First-principles data

Q: What does DFT (r2SCAN) give for the neutral platinum vacancy (site 3 of 3) in Pt₈Sc₂As (P4/mmm, tetragonal) (33-atom supercell)?
A: The DOS within ~0.4 eV of E_F is 0.401 states/eV per atom.

Task: estimate the DFT-PBEsol result for Ir₂Cr₂Ti₃Hf (I4mm, tetragonal).
Answer: DOS within ~0.4 eV of E_F 0.772 states/eV per atom, Voigt–Reuss–Hill shear modulus 89.26 GPa, Young's modulus E in the Hill approximation 234.5 GPa, mixing enthalpy with respect to P4/mmm Hf₂CrIr and P4/mmm Ti₂CrIr 27.28 meV per atom, Hill-averaged Poisson ratio 0.314 and v_L (polycrystal) 5.328 km/s

Task: estimate the DFT (r2SCAN) result for the neutral silver vacancy (next to 2 Ag and 10 Au) in Ag₅Au₇ (C2/m, monoclinic) (36-atom supercell).
Answer: DOS within ~0.4 eV of E_F 0.252 states/eV per atom

Q: What does SG4 give for a substitutional antimony impurity at the silicon site (site 1 of 2) in AuCaSrSi₃ (Fmmm, orthorhombic) (1-in-12 replacement)?
A: The DOS within ~0.4 eV of E_F is 0.263 states/eV per atom.

Task: estimate the DFT (r2SCAN) result for the neutral gold vacancy (site 1 of 5) in Au₉Mg₂ (P1̄, triclinic) (33-atom supercell).
Answer: DOS within ~0.4 eV of E_F 0.261 states/eV per atom

Q: What does DFT-PBEsol give for Ir₄La₂MgSi₃ (C222, orthorhombic)?
A: The DOS within ~0.4 eV of E_F is 0.531 states/eV per atom.

Q: What does optB88-vdW give for a substitutional niobium impurity at the scandium site in Ir₆Sc₂B (Fm3̄m, cubic) (1-in-8 replacement)?
A: The DOS within ~0.4 eV of E_F is 0.424 states/eV per atom.

Task: estimate the DFT-PBEsol result for a neutral iridium-on-silicon antisite defect in RhIrBaSi₂ (I4̄m2, tetragonal) (25-atom supercell).
Answer: DOS within ~0.4 eV of E_F 0.436 states/eV per atom